Simulation summary

crystal & space group & functional & result \\
\hline
NiRhPt & Cmcm & r²SCAN & Ni 3d projected DOS at the Fermi level (states/eV per Ni atom) 1.21; Rh 4d projected DOS at the Fermi level (states/eV per Rh atom) 1.09; Pt 5d projected DOS at the Fermi level (states/eV per Pt atom) 0.67 \\
Sc2RhZn16 & R3m & r²SCAN & Sc 3d projected DOS at the Fermi level (states/eV per Sc atom) 1.43; Rh 4d projected DOS at the Fermi level (states/eV per Rh atom) 0.64; Zn 3d projected DOS at the Fermi level (states/eV per Zn atom) 0.010 \\
ScPd2InGa2 & P-3m1 & r²SCAN & Sc 3d projected DOS at the Fermi level (states/eV per Sc atom) 0.94; Pd 4d projected DOS at the Fermi level (states/eV per Pd atom) 0.27; In 5s projected DOS at the Fermi level (states/eV per In atom) 0.064; In 5p projected DOS at the Fermi level (states/eV per In atom) 0.26; Ga 4s projected DOS at the Fermi level (states/eV per Ga atom) 0.069; Ga 4p projected DOS at the Fermi level (states/eV per Ga atom) 0.37 \\
MnTe2 & R-3m & r2SCAN+rVV10 & Mn 3d projected DOS at the Fermi level (states/eV per Mn atom) 0.26; Te 5s projected DOS at the Fermi level (states/eV per Te atom) 0.011; Te 5p projected DOS at the Fermi level (states/eV per Te atom) 0.50 \\
Mg7PdIn2 & C2/c & r²SCAN & Pd 4d projected DOS at the Fermi level (states/eV per Pd atom) 0.061; In 5s projected DOS at the Fermi level (states/eV per In atom) 0.067; In 5p projected DOS at the Fermi level (states/eV per In atom) 0.68 \\
Y3Cu4Si4 & Immm & r²SCAN & Y 4d projected DOS at the Fermi level (states/eV per Y atom) 0.75; Cu 3d projected DOS at the Fermi level (states/eV per Cu atom) 0.11; Si 3p projected DOS at the Fermi level (states/eV per Si atom) 0.31 \\
Cs3Cu8Se6 & C2/m & r²SCAN & Cu 3d projected DOS at the Fermi level (states/eV per Cu atom) 0.30; Se 4p projected DOS at the Fermi level (states/eV per Se atom) 0.48 \\
SrPt8P2 & C2/m & r²SCAN & Sr 4d projected DOS at the Fermi level (states/eV per Sr atom) 0.15; Pt 5d projected DOS at the Fermi level (states/eV per Pt atom) 0.42; P 3p projected DOS at the Fermi level (states/eV per P atom) 0.23 \\
La4NiRh3 & Pmm2 & r²SCAN & La 5d projected DOS at the Fermi level (states/eV per La atom) 0.45; La 4f projected DOS at the Fermi level (states/eV per La atom) 0.046; Ni 3d projected DOS at the Fermi level (states/eV per Ni atom) 0.19; Rh 4d projected DOS at the Fermi level (states/eV per Rh atom) 0.14 \\
PtNb8S20 & C2/m & r2SCAN+rVV10 & Pt 5d projected DOS at the Fermi level (states/eV per Pt atom) 0.073; Nb 4d projected DOS at the Fermi level (states/eV per Nb atom) 0.61; S 3p projected DOS at the Fermi level (states/eV per S atom) 0.10 \\
Zr4IrCu & Cmmm & r²SCAN & Zr 4d projected DOS at the Fermi level (states/eV per Zr atom) 0.44; Ir 5d projected DOS at the Fermi level (states/eV per Ir atom) 0.29; Cu 3d projected DOS at the Fermi level (states/eV per Cu atom) 0.063 \\
La3BiTe2 & Immm & r2SCAN+rVV10 & La 5d projected DOS at the Fermi level (states/eV per La atom) 0.78; La 4f projected DOS at the Fermi level (states/eV per La atom) 0.18; Bi 6s projected DOS at the Fermi level (states/eV per Bi atom) 0.004; Bi 6p projected DOS at the Fermi level (states/eV per Bi atom) 0.11; Te 5s projected DOS at the Fermi level (states/eV per Te atom) 0.003; Te 5p projected DOS at the Fermi level (states/eV per Te atom) 0.061 \\
Ca5MgCu4 & C2/m & r²SCAN & Ca 3d projected DOS at the Fermi level (states/eV per Ca atom) 0.57; Cu 3d projected DOS at the Fermi level (states/eV per Cu atom) 0.055 \\
BaCaB12 & Fm-3m & r²SCAN & Ba 5d projected DOS at the Fermi level (states/eV per Ba atom) 0.021; Ca 3d projected DOS at the Fermi level (states/eV per Ca atom) 0.016; B 2p projected DOS at the Fermi level (states/eV per B atom) 0.010 \\
V3Ni2Rh3 & Immm & r²SCAN & V 3d projected DOS at the Fermi level (states/eV per V atom) 1.02; Ni 3d projected DOS at the Fermi level (states/eV per Ni atom) 0.56; Rh 4d projected DOS at the Fermi level (states/eV per Rh atom) 0.45 \\
Y2PtTe & R-3m & r2SCAN+rVV10 & Y 4d projected DOS at the Fermi level (states/eV per Y atom) 0.79; Pt 5d projected DOS at the Fermi level (states/eV per Pt atom) 0.039; Te 5s projected DOS at the Fermi level (states/eV per Te atom) 0.012; Te 5p projected DOS at the Fermi level (states/eV per Te atom) 0.10 \\